Calculated properties

At the the study of a defect (r2SCAN+rVV10, against HSE06's band edges) level, Br on Se's site in Sb2Se2S [R-3m] shows a defect formation energy (DFE) with E_F at the center of the band gap, under defect-favoring growth conditions of 0.33 eV.
At the an estimate of Eu²⁺'s light (r2SCAN+U ΔSCF and a learned potential's force constants, scaled to measurement) level, Ba2Sr(BO3)2 [No. 12] shows an estimated photon energy of the 5d–4f luminescence of divalent europium of 1.65 eV.